Calculated properties

At the RPBE level, a V_Nb center in Al₃Nb (niobium trialuminide) [I4/mmm, tetragonal] (D022 structure) (remark: the same calculation in r2SCAN missed its lab check on diffusion in compounds; a lower path may exist) shows an activation energy for migration within the ab plane of 4.18 eV and a basal-plane diffusion activation energy Q, E_f + Em, stoichiometric composition at 300 °C of 5.80 eV.
According to PBE0-D4//rev-vdW-DF2, gaseous Zr2(thd)2(OiPr)6 in the saturated vapor over solid Zr2(thd)2(OiPr)6 (molecular crystal, space group P-1, 1 formula unit per primitive cell, an ordered model of a disordered crystal) (remark: the same calculation in rev-vdW-DF2 missed its lab check on differences between like compounds; melting and decomposition are ignored; this method overstates metal-organics' vapor pressures, on average over tenfold; a very soft mode may overstate the entropy and pressure) has a mole fraction x at the 1 Torr vapor-pressure temperature of 0.44.
According to ωB97M-V//ωB97X-D3(BJ), the gas-phase formation of Pt(CH₃)Cl(CO)₂ and SiH₂ClCH₃ from Pt(CH₃)₂(CO)₂ and SiH₂Cl₂ via ligand exchange has a κ_Eckart (highest TS, 100 °C) of 1, a κ_Eckart (highest TS, 200 °C) of 1, a κ_Eckart (highest TS, 300 °C) of 1 and a κ_Eckart (highest TS, 400 °C) of 1.
According to PBEsol on rescaled r2SCAN geometries, a free-standing (110) slab, 0.76 nm thick, of Cu (copper) [Fm-3m, cubic] (6 atomic layers) (remark: this method missed its lab check on elements' work functions) has a work function of 4.55 eV.
At the r2SCAN+rVV10 level, the band of the symmetric C-H stretch of CH3 bonded to Si (3 modes per cell) at the reacting site after the step N-H* + SiMe3(NMe2) → N-SiMe3* + HNMe2 on (NH₂ + H)/Si(100)-(2×1) with one pair on every dimer and all pairs oriented alike along the row (1.2 nm² cell) (remark: the product may have lower forms) shows a harmonic freq. (intensity-weighted avg.) of 3007 cm-1, a Morse estimate of the anharmonic vibrational wave number of 2880 cm-1 and a harmonic frequency ω of the deuterated analog (D for H) of 2161 cm-1.
At the optB88-vdW//rev-vdW-DF2 level, Ti(cyclo[CCHCHCHCH])Cl3 adsorbed on N/Ti-terminated TiN(100) (remark: the same calculation in rev-vdW-DF2 missed its lab check) shows an E_f (vs. Ti(s), CH₄(g), HCl(g), H₂(g)) of -1.95 eV.
According to PBEsol on HSE06 geometries, the (Hᵢ + V_Sn) complex in tetragonal rutile stannic oxide (charge -2, spin 1/2, about C1 symmetry, nucleus: H with 1 O at 0.98 Å, part of the defect, 3.44 Å from the atom with the most spin) has an A_iso(¹H) of -0.02 MHz, an axial component b of the ¹H hyperfine tensor (with A∥ = a + 2b) of 1.28 MHz and a spin density integrated over the atom's Voronoi cell of 0.000 electrons.
At the HISS level, a Feᵢ center in 4H-silicon carbide (net spin 0 μB at charge +2 and 1 μB at charge +1, in a metastable form at charge +1) (remark: a lower electronic state was found; such values missed their lab check) shows a vertical PL energy, conduction band electron captured by the defect at q = +2 of 1.84 eV, an E_abs for electron photoemission to the conduction band from q = +1 (vertical) of 2.76 eV, a vertical emission energy for radiative capture of a hole by the defect in charge state +1 of 0.92 eV and a vertical absorption energy for exciting a valence band electron to the defect at charge +2 of 1.84 eV.